Computed values

Crystal	Space group	System	Functional	Remark	Equilibrium activation energy of diffusion by Ti vacancies, from its most stable site (Ti-rich) [eV]	Equilibrium activation energy of diffusion by Ti vacancies, from its most stable site (Si-rich) [eV]
TiSi	Pnma	dissolved Nb, rich limits set by the pure elements or spontaneous vacancies, ignoring other compounds	r²SCAN	this method missed its lab check	7.23	5.62